Calculated properties

Crystal; Symmetry; Case; Theory; Result
BaCaMnO₄; Fmm2; -; HSE06 hybrid DFT; largest spin moment on one atom 2.901 μB
C3NH5I; -; sheet, on the lattice of C3NH5Br; DFT (PBEsol); lowest optical phonon at the zone centre (negative if imaginary) 17.76 cm⁻¹
Pt₃Cu₅; Cmmm; -; DFT (PBEsol); calculated band gap 0.0 eV
V₃Rh₃Co₂; Immm; under an applied pressure of 8 GPa; DFT (PBEsol); "longest distance from Co to its first shell of neighbours 2.552 Å; change in volume -2.866 %"
PdNi₆Au₂In₃; P3m1; -; PET-OMat-S (machine-learned potential); "elastic constant C11 211.0 GPa; elastic constant C12 121.5 GPa; elastic constant C13 92.60 GPa; elastic constant C33 152.3 GPa; elastic constant C44 7.67 GPa"
RbAgC₂; P4₂/mmc; -; HSE06+BSE; "binding energy of the lowest direct exciton 1.104 eV; energy of the lowest bright exciton 2.910 eV; reflectance at 589 nm 12.61 %; refractive index at 589 nm 2.101"
In₄SnC₂S; P6̄m2; -; r2SCAN meta-GGA; "density 7.119 g/cm³; mean distance to the nearest neighbour 2.536 Å; lattice constant a 3.551 Å; lattice constant c 13.54 Å; mean distance from the S site to its 6 nearest neighbours 2.756 Å"
SO₂; Aea2; -; PBE0-1/3; calculated smallest direct gap 6.510 eV
C₂₀H₂₀F₆O₄PS₁₂; P1̄; +1.5% strain along [010], no Poisson relaxation; r2SCAN+D4; density of states within about 0.4 eV of the Fermi level 0.069 states/eV per atom
TaTiW₂; Fm3̄m; -; TPSS; density of states within about 0.4 eV of the Fermi level 1.156 states/eV per atom
SrTa₄O₁₁; P6₃22; under an applied pressure of 12 GPa; ωB97X; calculated band gap 10.5 eV
CrPt₉Ag₂; P4/mmm; ferromagnetic order; HSE06 hybrid DFT; "density of states within about 0.4 eV of the Fermi level 0.609 states/eV per atom; spin polarisation near the Fermi level 6.65 %; largest spin moment on one atom 3.210 μB"
BaMg₂Si₂O₇; C2/c; -; GW (G₀W₀@r2SCAN); calculated band gap 7.3 eV
Ta₂TiVC₃; Cm; -; r2SCAN meta-GGA; "density 10.09 g/cm³; mean distance to the nearest neighbour 2.086 Å; lattice constant a 10.30 Å; lattice constant b 3.098 Å; lattice constant c 5.261 Å; β of the conventional cell 103.2 °"
Pd5AuIn4; Immm; -; r2SCAN meta-GGA; volume 19 Å³/atom
LuAgS₂; I4₁md; under an applied pressure of 1.5 GPa; HSE06 hybrid DFT; calculated band gap 1.9 eV